According to DFT-HSE06, a 2D sheet of GST124 (+2% biaxial strain in its plane) (remark: doubtful) has an ionization energy of 4.88 eV.